Crystal & Symmetry & Case & Method & Remark & Result \\
\hline
Mg$_5$AuZn$_2$ & Fmmm, orthorhombic & - & DFT-r2SCAN & - & density of states within about 0.4 eV of the Fermi level 0.295 states/eV per atom \\
Fe$_3$Ni$_7$ & C2/m, monoclinic & - & DFT-PBEsol & - & volume 11 Å³/atom \\
Mn2IrN & P-6m2 & (11-20) surface, 6.6 Å film & DFT-r2SCAN & doubtful: the cells may be in different spin or electronic states, so their differences needn't come from the stated change & surface energy 1.3 J/m2 \\
ZnBi$_2$F$_{12}$ & - & neutral fluorine vacancy (VF) (site 3 of 6) in a sheet, 30-site supercell & DFT-PBEsol & doubtful & work function 8.3 eV \\
scheelite zirconium germanate & - & vanadium-on-germanium substitution, substitution level 1/8 & DFT-PBEsol & - & substitution energy -1.6 eV \\
CaSb$_2$F$_{12}$ & C2, monoclinic & freestanding sheet, 1-layer-thick film & r2SCAN+D3(BJ) & doubtful & hole mass (harmonic mean over directions) 5.545 m_e \\
SrTiIr & P4/nmm, tetragonal & zirconium-on-titanium substitution (ZrTi), substitution level 1/8 & DFT-PBEsol & - & substitution energy 0.1 eV \\
SnSiGe$_2$ & P$\bar{4}$m2, tetragonal & gallium-on-silicon substitution (GaSi) (site 2 of 2), substitution level 1/6 & DFT-r2SCAN & - & calculated gap between filled and empty levels 0.000 eV \\
β-MoSi2 & P6222 & Fe substituting for Mo, 1 in 9 & LDA+U & - & net spin moment of the cell 2.031 μB; largest spin moment on one atom 2.405 μB \\
MgZr$_3$ & P4/mmm, tetragonal & niobium-on-zirconium substitution (NbZr) (next to 12 Zr), substitution level 1/27 & PET-OMat-S (machine-learned potential) & - & substitution energy 0.4 eV \\
CaWO4 & I41/a & Au substituting for W, 1 in 8 & SOGGA & - & net spin moment of the cell 3 μB; largest spin moment on one atom 0.685 μB \\
Sc$_3$Ti$_5$N$_8$ & R$\bar{3}$m, rhombohedral & - & SevenNet-0 (machine-learned potential) & - & formation energy -1.8 eV/atom \\
Pd$_2$PtAl & P4/mmm, tetragonal & - & DFT-r2SCAN & - & density 12.37 g/cm³; mean distance to the nearest neighbour 2.727 Å; mean distance from Pt to its 12 nearest neighbours 2.743 Å; mean distance from Pd to its 12 nearest neighbours 2.743 Å \\
Nb$_4$Ag$_3$ & P6/mmm, hexagonal & - & SOGGA11 & - & volume 18 Å³/atom \\
PbHg$_3$Se$_4$ & I$\bar{4}$2m, tetragonal & - & DFT-r2SCAN & - & formation energy -0.3 eV/atom \\
HfTi$_2$SiC$_4$(11$\bar{2}$0) slab & P3m1, trigonal & 6.7 Å thick layer & DFT-HSE06 & - & electron affinity 2.8 eV \\
Sr3Fe3Si2SbO14 & P321 & Mn substituting for Fe, 1 in 6 & DFT-PBEsol & not the ground state & net spin moment of the cell 27 μB; largest spin moment on one atom 3.696 μB \\
YFBr$_2$ & - & neutral bromine vacancy (VBr) in a sheet, 36-site supercell & DFT-PBEsol & - & electron affinity 3.7 eV \\
Ba$_8$AuIn$_2$(001) slab & C2/m, monoclinic & 15.1 Å thick layer & vdW-DF2 & doubtful: it includes the strain energy of another functional's geometry & surface energy 0.7 J/m2 \\
MgSc2Co & P4/mmm & - & DFT-r2SCAN & doubtful: the average over energy may be far from the value at the Fermi level itself, and can even change the other way & density of states within about 0.4 eV of the Fermi level 0.450 states/eV per atom; spin polarisation near the Fermi level 34.89 % \\
PdCu$_2$In & P4/mmm, tetragonal & neutral copper vacancy (VCu), 32-site supercell & DFT-r2SCAN & - & mean outward shift of the defect site's first shell of neighbours -0.008 Å; largest shift of a host atom 0.145 Å \\
Zr$_4$Ru$_3$Rh & Amm2, orthorhombic & - & DFT-r2SCAN & - & density 9.025 g/cm³; mean distance to the nearest neighbour 2.686 Å; lattice constant a 4.480 Å; lattice constant b 3.257 Å; lattice constant c 19.44 Å; mean distance from Rh to its 11 nearest neighbours 2.945 Å \\
YRhPtSi$_2$ & I$\bar{4}$m2, tetragonal & - & DFT-r2SCAN & - & lattice constant a 4.040 Å; lattice constant c 10.09 Å \\
Ag$_2$FeSnSe$_4$ & Pmn2$_1$, orthorhombic & - & DFT-HSE06 & - & calculated widest gap near the Fermi level 1.194 eV; calculated gap between filled and empty levels 1.194 eV; largest spin moment on one atom 3.580 μB \\
Hf2MnB2 & P4/mbm & - & DFT-r2SCAN & - & density of states within about 0.2 eV of the Fermi level 0.321 states/eV per atom; shear modulus (Hill average) 167.7 GPa; Young's modulus (Hill average) 399.8 GPa; elastic constant C11 392.3 GPa; elastic constant C12 132.3 GPa; elastic constant C13 119.5 GPa \\
ScTi$_2$N$_3$(010) slab & Immm, orthorhombic & 8.6 Å thick layer & DFT-r2SCAN & - & work function 2.4 eV \\
Sr$_2$Pd$_2$Bi$_3$ & C2/m, monoclinic & - & DFT-PBEsol & without LO-TO splitting & highest zone-center phonon 127 cm-1 \\
BaMo$_3$Se$_3$(10$\bar{1}$0) slab & P6$_3$/m, hexagonal & 7.7 Å thick layer & r2SCAN+D3(BJ)-ATM & - & density of states within about 0.2 eV of the Fermi level 0.309 states/eV per atom \\
NiGa2O4 & Imma & F substituting for O (next to 3 Ga and 1 Ni), 1 in 16 & DFT-r2SCAN & not the ground state & lattice constant a 5.843 Å; lattice constant b 5.954 Å; lattice constant c 8.294 Å; mean distance from the doped site to its 4 nearest neighbours 2.179 Å; change in volume per atom 2.446 % \\
HfTa$_4$Nb$_2$C$_7$ & C2/m, monoclinic & neutral carbon vacancy (VC) (next to 2 Nb and 4 Ta), vs. pure elements, 28 atoms/cell & r2SCAN+SOC & doubtful: it includes the strain energy of another functional's geometry & formation energy 0.7 eV \\
GaAl$_3$PSb$_3$ & R3m, rhombohedral & - & HSEsol & - & density of states within about 0.4 eV of the Fermi level 0.033 states/eV per atom \\
Ca$_2$Rh$_2$Fe$_2$As$_3$P & C2, monoclinic & - & SevenNet-l3i5 (machine-learned potential) & - & formation energy -0.7 eV/atom \\